First-principles data

Q: What does r2SCAN+U give for Cu2NiF5 (Cmcm)?
A: The average Bader volume of Cu is 11.3 Å3, the average Bader volume of Ni is 8.9 Å3 and the average Bader volume of F is 13.9 Å3.

Task: estimate the r²SCAN result for orthorhombic Sr₃Au₂Ga₉ (Immm, orthorhombic).
Answer: average Bader volume of Sr 18.2 Å3, average Bader volume of Au 25.7 Å3 and average Bader volume of Ga 20.5 Å3

Q: What does r²SCAN give for orthorhombic La₃Ag₄Ga₄ (Immm, orthorhombic)?
A: The average Bader volume of La is 23.6 Å3, the average Bader volume of Ag is 23.5 Å3 and the average Bader volume of Ga is 21.8 Å3.

Q: What does r²SCAN give for orthorhombic La₇GdO₁₂ (I2₁2₁2₁, orthorhombic)?
A: The average Bader volume of La is 20.1 Å3, the average Bader volume of Gd is 16.0 Å3 and the average Bader volume of O is 17.1 Å3.

Q: What does r2SCAN+U+rVV10 give for CuV2F12 (P-1)?
A: The average Bader volume of Cu is 8.7 Å3, the average Bader volume of V is 5.8 Å3 and the average Bader volume of F is 13.3 Å3.

Task: estimate the r²SCAN result for tetragonal HfCu₂Ga₂ (P4/nmm, tetragonal).
Answer: average Bader volume of Hf 15.4 Å3, average Bader volume of Cu 14.6 Å3 and average Bader volume of Ga 15.4 Å3

Q: What does r²SCAN give for tetragonal BaNiSe₂ (P4/nmm, tetragonal)?
A: The average Bader volume of Ba is 26.8 Å3, the average Bader volume of Ni is 12.6 Å3 and the average Bader volume of Se is 30.6 Å3.

Q: What does r²SCAN give for tetragonal CaY₂Zn₃ (P4/mmm, tetragonal)?
A: The average Bader volume of Ca is 15.4 Å3, the average Bader volume of Y is 17.7 Å3 and the average Bader volume of Zn is 29.5 Å3.

Q: What does r²SCAN give for rhombohedral TlH₃F₄ (R3̄c, rhombohedral)?
A: The average Bader volume of Tl is 29.9 Å3, the average Bader volume of H is 0.9 Å3 and the average Bader volume of F is 17.7 Å3.

Q: What does r²SCAN give for hexagonal Hf₃Zr₃MnTe₂ (P6̄2m, hexagonal)?
A: The average Bader volume of Hf is 18.5 Å3, the average Bader volume of Zr is 17.9 Å3, the average Bader volume of Mn is 21.7 Å3 and the average Bader volume of Te is 29.9 Å3.

Q: What does r²SCAN give for tetragonal Ca₃HfRh₄ (P4/mmm, tetragonal)?
A: The average Bader volume of Ca is 12.6 Å3, the average Bader volume of Hf is 13.2 Å3 and the average Bader volume of Rh is 25.1 Å3.

Q: What does r2SCAN+rVV10 give for monoclinic Hg₂BrF₃ (C2/m, monoclinic)?
A: The average Bader volume of Hg is 18.6 Å3, the average Bader volume of Br is 30.3 Å3 and the average Bader volume of F is 12.9 Å3.

Task: estimate the r²SCAN result for hexagonal BaAg₂Al (P6₃/mmc, hexagonal).
Answer: average Bader volume of Ba 31.2 Å3, average Bader volume of Ag 28.2 Å3 and average Bader volume of Al 20.0 Å3

Q: What does r²SCAN give for orthorhombic Ti₃GaAl₂ (Cmmm, orthorhombic)?
A: The average Bader volume of Ti is 12.6 Å3, the average Bader volume of Ga is 20.4 Å3 and the average Bader volume of Al is 18.4 Å3.

Task: estimate the r2SCAN+rVV10 result for triclinic RhClF₈ (P1̄, triclinic).
Answer: average Bader volume of Rh 9.6 Å3, average Bader volume of Cl 13.6 Å3 and average Bader volume of F 13.8 Å3

Q: What does r²SCAN give for tetragonal Fe₂RhPd (P4/mmm, tetragonal)?
A: The average Bader volume of Fe is 10.7 Å3, the average Bader volume of Rh is 16.4 Å3 and the average Bader volume of Pd is 16.9 Å3.